dissociation step *CH$_{2}$CH → *CH$_{2}$ + *CH on the (111) facet of Al$_{3}$Sc terminated by both Al and Sc
functional: r2SCAN+rVV10//rev-vdW-DF2
remark: not checked against measurements
energy change of the surface reaction, each species adsorbed on its own: -0.48 eV

reaction of a surface-bound acac ligand with one O adatom yielding surface-bound CH$_{3}$C(O)CHC(CH$_{2}$)O and OH on the (111) face of Mo, acac: acetylacetonate
functional: rev-vdW-DF2
remark: not checked against measurements
energy change of the surface reaction, each species adsorbed on its own: 0.25 eV

reaction star-C4* → CCC* + C* on Al-terminated γ-TiAl(110), star-C4: three bare carbon atoms around a fourth
functional: RPBE//rev-vdW-DF2
remark: not checked against measurements
energy change of the surface reaction, each species adsorbed on its own: -0.40 eV

CH$_{3}$CHO* → CH$_{3}$CO* + H* on Ir(111)
functional: rev-vdW-DF2
remark: not checked against measurements
energy change of the surface reaction, each species adsorbed on its own: -0.84 eV

the reaction CH2CHCHCHCHCHCC* + O* → CHCHCHCHCHCHCC* + OH* on Cu(111)
functional: RPBE//rev-vdW-DF2
remark: not checked against measurements
energy change of the surface reaction, each species adsorbed on its own: 0.49 eV

the reaction BH2OC(CH3)(CHC(CH3)(O))* → acac* + BH2* on Ru(10-15), acac: acetylacetonate
functional: r2SCAN+rVV10//rev-vdW-DF2
remark: not checked against measurements
energy change of the surface reaction, each species adsorbed on its own: -0.31 eV

methyl-terminated amorphous SiO$_{2}$ with residual OH (2.8 Si-CH$_{3}$ and 1.4 OH per nm²), a model of SiOCH, reaction Ru(dmbd)(CO)3 → Ru(dmbd)(CO)2* + CO (Ru(dmbd)(CO)3 = tricarbonyl(2,3-dimethylbutadiene)ruthenium), surface cell area 1.45 nm²
functional: r2SCAN+rVV10
remark: not checked against measurements; one patch of a glass that a learned potential made; the slab may have a lower form
adsorbed-product state energy with respect to the isolated reactants: 0.67 eV
reaction energy from the separated reactants to the separated products: 1.06 eV
gaseous product desorption energy: 0.39 eV

CCHCHCHCCHCH$_{2}$CO* → CCHCHCHCCCH$_{2}$CO* + H* on Rh(211)
functional: rev-vdW-DF2
remark: not checked against measurements
energy change of the surface reaction, each species adsorbed on its own: -0.10 eV